First-principles data

Nd2Hf2O7 [Fd-3m]
functional: py-sc-fermi, on r2SCAN's energies with HSE06's band edges
Fermi level at 700 K, above the valence-band top: 1.40 eV
log10 of the free holes per cm³ at 700 K: 10.7

pyrochlore Y2Ge2O7
functional: py-sc-fermi, on r2SCAN's energies with HSE06's band edges
Fermi level at 700 K, above the valence-band top: 1.47 eV
log10 of the free holes per cm³ at 700 K: 10.9

TiSn2O6 [P42/mnm]
functional: py-sc-fermi, on r2SCAN's energies with HSE06's band edges
Fermi level at 700 K, above the valence-band top: 1.30 eV
log10 of the free holes per cm³ at 700 K: 10.9

BaLa2ZnO5 [I4/mcm]
functional: py-sc-fermi, on r2SCAN's energies with HSE06's band edges
remark: or more
Fermi level at 700 K, above the valence-band top: 1.10 eV